DFT results

- HfO2 in Pca21, Si on Hf's site next to Ta on Hf's site, charge -2, spin 1/2, about C1 symmetry, nucleus: Hf with 7 O at 2.01 to 2.38 Å, 3.36 Å from the atom with the most spin: HSE (remark: hardly checked against measurements for such a metal; the electron may be partly the host's own; the isotropic part lacks core polarization) ¹⁷⁷Hf A-tensor eigenvalue of smallest magnitude 7.09 MHz, ¹⁷⁷Hf principal hyperfine coupling constant (middle by magnitude) 7.46 MHz, principal component of A(¹⁷⁷Hf) with the largest absolute value 7.95 MHz